We ran r2SCAN meta-GGA on alpha-quartz SiO2 and found that its net magnetic moment μ is 0.0 Bohr magnetons per atom. When columbite CaNb2O6 is calculated with HSE06 hybrid DFT, the energy released on reaction with ice is 0.00 eV per molecule.